{"formula": "Zn(AsF6)F", "sg": "No. 74", "xc": "DFT (r2SCAN)", "m_h* along a [m_0]": 1.2, "effective mass of holes in the b direction [m_0]": 4.1, "m_h* (∥ c) [m_0]": 8.0}
{"formula": "cesium rubidium calcium chloride CsRb2Ca2Cl7", "sg": "No. 139", "xc": "r2SCAN+rVV10", "m_h* (ab plane) [m_0]": 5.9, "m_h* (∥ c) [m_0]": 4.0}